* Ti3VC2P2 in P-3m1: r²SCAN+rVV10 density of states within about 0.4 eV of the Fermi level 0.425 states/eV per atom
* CH3F2NOS in P-1, +1% biaxial strain in the (100) plane: MACE-MPA-0+D3(BJ) (machine-learned potential) (remark: doubtful: it relaxed to a cell whose proportions differ from the given one's by over 8%) volume 12.5 Å³ per atom
* beta-molybdenum digermanide, -1.2% biaxial strain in the (100) plane: r²SCAN density of states within about 0.2 eV of the Fermi level 0.140 states/eV per atom, energy relative to the unstrained cell 5.748 meV/atom, mean in-plane stress, positive in tension -5.003 GPa
* Sr2CuPBi in P21/m: r²SCAN density of states within about 0.2 eV of the Fermi level 0.567 states/eV per atom
* ZnWO4 in P2/c, +2% uniaxial strain along [001]: HSE06+BSE binding energy of the lowest direct exciton 0.465 eV, energy of the lowest bright exciton 3.996 eV, refractive index at 589 nm with excitons 2.360 [lab value: unstrained ZnWO4 (P2/c): refractive index 2.19 (single crystal, at 633 nm)]
* C26H26F2N2S3 in P-1: rVV10 mean electron mass 3.23 electron masses
* KLaZrSnO6 in I-4, +1% biaxial strain in the (110) plane: r²SCAN+rVV10 calculated band gap 4.29 eV
* Zr3Au2 in I4/mmm: r²SCAN+SOC energy of formation -0.46 eV per atom
* LiAlS2 (lithium aluminum disulfide) in R-3m: r²SCAN mean electron mass 0.52 electron masses
* La5YSe4 in I4/m: PET-OMat-S (machine-learned potential) bulk modulus 51 GPa
* Mo2Cr3C2 in C2/m, -1.2% uniaxial strain along [100]: r²SCAN volume 10.4 Å³ per atom
* CeLaCd3Pb3 in P-4m2, +1.2% biaxial strain in the (100) plane: GGA-PBEsol volume 26.3 Å³ per atom
* InAgS in R-3m: PET-OMat-S (machine-learned potential) elastic constant C44 7.07 GPa, Poisson's ratio (Hill average) 0.376, longitudinal speed of sound in a polycrystal 2.838 km/s, transverse speed of sound in a polycrystal 1.266 km/s, elastic Debye temperature 143.9 K
* orpiment (As2S3) in P21/c, -3.6% uniaxial strain along [001]: r²SCAN+D3(BJ) mean electron mass 1.13 electron masses
* Sc4CoPd2Zn in R-3m: GGA-PBEsol elastic constant C33 175.9 GPa, elastic constant C44 43.28 GPa, Poisson's ratio (Hill average) 0.331, longitudinal speed of sound in a polycrystal 5.189 km/s, transverse speed of sound in a polycrystal 2.610 km/s, elastic Debye temperature 339.6 K
* NbZnNO in P4/nmm: LDA (VWN) calculated band gap 0.00 eV
* Li2SrGeSe4 in I-42m, at 0.5 GPa: r²SCAN mean electron mass 0.39 electron masses
* CSe2 in P42/mnm: HSE06+D3 (remark: doubtful) hole mass (harmonic mean over directions) 0.933 m_e
* MgZn3S2TeSe in Pm: HSE calculated band gap 2.13 eV
* ordered InSe1.25S0.75 in Cm, Cm order with 40% unlike pairs: DFT-LDA (remark: doubtful: it includes the strain energy of another functional's geometry) energy relative to the Cm order with 44% unlike pairs -9.739 meV/atom
* MnAg3Se4 in I-42m, spins alternating (101) planes: GGA-PBEsol net moment 0.00 μB per atom
* Co4AgCu in Amm2: HISS density of states within about 0.2 eV of the Fermi level 0.324 states/eV per atom, spin polarisation near the Fermi level -26.03 %, largest spin moment on one atom 2.007 μB
* Zr2PdAg3Al2 in P3m1: MACE-MPA-0 (machine-learned potential) volume 18.6 Å³ per atom
* ordered MgS0.2Se0.2Te0.6 in R3m, -2.4% uniaxial strain along [1-100]: optB88-vdW calculated band gap 1.71 eV